Computed values

crystal & system & theory & remark & Cl_Mo–V_Mo pair migration barrier along [-111] [eV] & Cl_Mo–V_Mo pair migration barrier along [1-12] [eV] \\
\hline
Cl diffusion along the coincidence interface of Mo(110) with bcc Ta(110) & coincidence lattice with 9:8 surface cells, θ = 19.5°, ε(Ta) = 1.1%, 1.1% & DFT (PBEsol) & the same calculation in r2SCAN missed its lab check; an idealized interface; metastable, as the host can rebuild around the defect; an atom of the conductor has entered the other material & 4.98 & 4.98 \\